DFT results

PBE predicts that Au_Ni in Ge2 Hf2 Ni1 Pt1 (P4̄m2) (substitution level 1/4) has a substitution energy of 1.23 eV.